According to vdW-DF2, Sn substituting for Se (site 1 of 2) in epsilon-InSe [P-6m2] (1 in 16) (remark: doubtful) has a substitution energy of 2.16 eV. According to HSE06, the point defect Si_Be in wurtzite beryllia [P63mc] (1 in 24) (remark: doubtful: it includes the strain energy of another functional's geometry) has a substitution energy of 7.52 eV. At the BEEF-vdW level, the point defect Ag_Hf in 1T-hafnium(IV) telluride (1 in 9) shows a substitution energy of 3.18 eV. According to r2SCAN, the point defect Te_As (site 2 of 2) in Ga5N2PAs2 [R3m] (1 in 8) (remark: doubtful) has a substitution energy of 1.01 eV. According to PET-MAD-S 1.6 (machine-learned potential), the point defect Au_Zn in MgAgZn2 [I4/mmm] (1 in 16) has a substitution energy of -0.78 eV. According to HSE06, the point defect Mn_Mo in ordered V3W0.5Mo0.5 [Amm2] (1 in 4) has a substitution energy of 1.46 eV. At the PET-OMat-S (machine-learned potential) level, the point defect Sb_Si in SrRh2SiGe [Cmme] (1 in 6) shows a substitution energy of 0.58 eV. According to MS0, the point defect Cl_Br (site 2 of 2) in Tl2InBiBr6 [R3] (1 in 18) (remark: doubtful: it includes the strain energy of another functional's geometry) has a substitution energy of -0.25 eV. According to PET-OMat-S (machine-learned potential), the point defect Br_S (site 3 of 5) in Zr2Sn3S5Se5 [P3m1] (1 in 15) (remark: doubtful: it includes the strain energy of another functional's geometry) has a substitution energy of -0.10 eV. According to r2SCAN, Y substituting for Sc in wolframite-type ScTaO4 [P2/c] (1 in 4) has a substitution energy of -0.13 eV. According to r2SCAN+SOC, Zn substituting for Cu in MgCu2SnSe4 [Pmn21] (1 in 8) (remark: doubtful: it includes the strain energy of another functional's geometry) has a substitution energy of -0.15 eV. At the HSE06 level, the point defect Al_Cd in ordered Cd0.5Zn0.5O [Cmmm] (1 in 8) (remark: doubtful: it includes the strain energy of another functional's geometry) shows a substitution energy of -4.18 eV. At the LDA level, the point defect Hg_Ag (next to 10 Ag and 2 Al) in Ag2Al [P2/m] (1 in 16) (remark: doubtful: it includes the strain energy of another functional's geometry) shows a substitution energy of 0.28 eV. At the HSE06 level, the point defect Al_Co (8-fold site) in Co5Si3 [P63/mcm] (1 in 20) (remark: doubtful) shows a substitution energy of 1.42 eV. At the PBEsol level, the point defect Cl_Se (14-fold site) in La4N2Se3 [C2/c] (1 in 12) shows a substitution energy of -0.20 eV. At the HSE06 level, Y substituting for Sc in Sc3IrO6 [R-3] (1 in 12) (remark: doubtful: it includes the strain energy of another functional's geometry) shows a substitution energy of 0.08 eV.